Computed values

C₇H₈KNO₃ (space group P2₁/c)
functional: r²SCAN+rVV10
mean Bader charge (K): 0.88 e
mean Bader charge (C): 0.27 e
mean Bader charge (O): -1.29 e
mean Bader charge (N): -1.25 e
mean Bader charge (H): 0.29 e

InNi₂S₃ (space group P3̄m1)
functional: r2SCAN meta-GGA
mean Bader charge (Ni): 0.54 e
mean Bader charge (In): 0.93 e
mean Bader charge (S): -0.67 e